r2SCAN predicts that a (0001) slab of Sc2Al2C3 (R-3m, #166) has a surface energy of 1.42 J m-2.